Computed values

## process TaCl3(OH)(g) + e⁻ → TaCl2(OH)(g) + Cl⁺(g) + 2e⁻
r2SCAN-D4//ωB97X-D3(BJ) results
remark: not checked against measurements; a ground state's spin is unsure
thermochemical threshold energy at 0 K: 17.44 eV

## elementary step cyclo[C(CH3)(SiI3)CHCHCHCH]* → C5H4Me* + SiI3* on the silicon-terminated PtSi(011) surface (cell with b < a < c)
r2SCAN+rVV10//rev-vdW-DF2 results
remark: the same calculation in rev-vdW-DF2 missed its lab check
activation barrier from the adsorbed reactant: 1.30 eV
energy of the transition state relative to the gas-phase reactant: -0.97 eV

## V_O–H complex near the a-Al2O3/a-In3GaZn2O8 interface, 1.3 Å into the amorphous In3GaZn2O8 from interface 1
HSE06 results
remark: one site in one model; a nearby site is lower; a lower state of another sort isn't counted; a lower structure may be missing; the passivant doesn't stay bonded at the defect; includes a wider rearrangement of the stack; not checked against measurements
binding energy (positive if bound) relative to interstitial H 5.3 Å into the amorphous In3GaZn2O8 (Fermi level at the VBM of amorphous In3GaZn2O8): -0.19 eV
binding energy (positive if bound) relative to interstitial H 5.3 Å into the amorphous In3GaZn2O8 (Fermi level at mid-gap of amorphous In3GaZn2O8): -0.19 eV
binding energy (positive if bound) relative to interstitial H 5.3 Å into the amorphous In3GaZn2O8 (Fermi level at the CBM of amorphous In3GaZn2O8): -0.19 eV

## isolated neutral Cr–Nb diatomic system, lowest electronic state found
scalar-relativistic r2SCAN results
energy of the next electron configuration found above the lowest (0.4 Å apart): 0.02 eV
energy of the next electron configuration found above the lowest (0.5 Å apart): 0.89 eV
energy of the next electron configuration found above the lowest (0.6 Å apart): 0.06 eV
energy of the next electron configuration found above the lowest (1.6 Å apart): 0.40 eV
energy of the next electron configuration found above the lowest (1.8 Å apart): 0.24 eV
energy of the next electron configuration found above the lowest (2 Å apart): 0.61 eV

## V_O with 2 added F near the a-Al2O3/a-InGaZnO4 interface, 0.7 Å into the amorphous InGaZnO4 from interface 2
HISS results
remark: one site in one model; the same calculation in HSE06 missed its lab check
transition level above valence band of amorphous InGaZnO4 (+2/0): 1.90 eV

## Ru(0001), with a full layer of H in fcc hollows, Cl atom (in ClF; bonded to F, and to Ru of the surface) of reacted ClF3 (split into ClF2 (on Ru) and F (on Ru)), coverage 0.99 per nm²
r2SCAN on r2SCAN+rVV10 geometries results
remark: other products may be lower
Bader charge of Cl (ground state): 0.41 e
Bader charge of Cl (with the core hole, counting its charge): 0.47 e
adsorbate's gain of Bader electrons with the core hole (which overstates the charge transfer): 0.89

## amorphous In-Ga-Zn oxide (In:Ga:Zn = 5:1:6), defect-free, quenched sample 3
HSE06 ΔSCF on r2SCAN geometries results
remark: such values missed their lab check; a learned potential made the glass
change in the mean binding-energy difference O 1s less In 3d (relative to crystalline In2O3): -0.09 eV
change in the mean binding-energy difference O 1s less Ga 2p (relative to crystalline β-Ga2O3): -0.47 eV
change in the mean binding-energy difference O 1s less Zn 2p (relative to crystalline ZnO): -0.31 eV

## clean NiAl(110), C atom (bonded to 2 H and 2 C) of intact adsorbed CpH, coverage 1.08 per nm²
r2SCAN on r2SCAN+rVV10 geometries results
Bader charge of C (ground state): -0.05 e
Bader charge of C (with the core hole, counting its charge): -1.10 e
adsorbate's gain of Bader electrons with the core hole (which overstates the charge transfer): 0.72

## gaseous GaMe(hfac)⁻, triplet, anion of: (hexafluoroacetylacetonato)(methyl)gallium
PBE0-D3(BJ)//ωB97X-D3(BJ) results
remark: the singlet is spin-contaminated, so the true gap is probably about twice this; a ground state's spin is unsure
electronic energy of the singlet relative to the triplet: 0.03 eV

## F at the coincidence interface of Mo(110) with TiN(001), one solute atom per 0.84 nm², matched at 12:10 surface cells, rotated by 26.2°, TiN strained by -1.9% and -4.1%
PBEsol results
remark: the same calculation in r2SCAN missed its lab check; an idealized interface, with no sites tried inside the TiN; the fracture surfaces are metastable
Rice-Wang change in the work of separation per solute atom (negative if embrittling) (solute on the TiN fracture surface): -2.35 eV

## gallium mononitride in P63mc, no. 186, (0001) Shockley partial with b = 1/3⟨1-100⟩ and 30° character, Burgers vector 1/3⟨1-100⟩, line along ⟨11-20⟩, glide plane (0001), core structure: Ga core: glide set, with its core atoms paired along the line; N core: glide set, unreconstructed, dipole array with cores 15 Å apart
r2SCAN results
remark: not checked against measurements; the cell has little or no gap, so it may not be converged
core energy (core radius b, mean of the Ga and N cores): 0.426 eV/Å
line energy (core, elastic and stacking fault parts, mean of the Ga and N cores): 0.793 eV/Å

## O out-diffusion at the Al/Co-terminated CoAl(110) surface, the most weakly bound atom of an adsorbed layer of 10.3 O atoms/nm² (7 per cell), with the others left on the surface, from its most stable site up to 2.15 Å deep to that on the surface
rev-vdW-DF2 results
remark: not checked against measurements; metastable, as a structure with another adatom moved lies lower; magnetic, but relaxed without spin
overall barrier (without zero-point energy): 0.08 eV
zero-point correction to the barrier: -0.01 eV
rate prefactor (300 °C): 6.2e+12 s⁻¹

## breakdown of Hf(NH2)Cl3 already adsorbed on Hf/N-terminated HfN(100) into HfCl3* and NH2*
rev-vdW-DF2 results
remark: this method missed its lab check; the program warned about an electronic state
activation barrier from the adsorbed reactant: 1.55 eV

## cassiterite (tin(IV) oxide), nitrogen in an interstitial position (N_{i})
r2SCAN with HSE06 band edges results
remark: a lower state may be missing; a charge may not be stable; the host's gap may be too narrow
transition level above valence band (+2/+1): 1.52 eV
transition level below conduction band (+2/+1): 1.33 eV
transition level above valence band (+1/0): 1.71 eV
transition level below conduction band (+1/0): 1.14 eV

## β-trisilicon tetranitride, carbon–germanium complex (C_{N}–Ge_{Si}), charge +1, on the N site with 3 Si at 1.73 Å, atom: N with 2 Si at 1.72 to 1.73 Å and 1 Ge at 1.82 Å, 1.8 Å from the defect
PBEsol ΔSCF on r2SCAN geometries results
remark: such values missed their lab check
core-level N 1s binding-energy shift (relative to the same site in the perfect crystal): 0.49 eV
core-level N 1s binding-energy shift (relative to the mean over N's sites in the perfect crystal): 0.59 eV

## monoclinic hafnium dioxide, sodium dopant on a hafnium site (Na_{Hf}), charge -3
r2SCAN results
distance from Na to O (the 6th nearest O): 2.38 Å
stretching force constant between Na and O (the 6th nearest O): 0.6 eV/Å²
distance from Na to O (the 7th nearest O): 2.42 Å
stretching force constant between Na and O (the 7th nearest O): 0.2 eV/Å²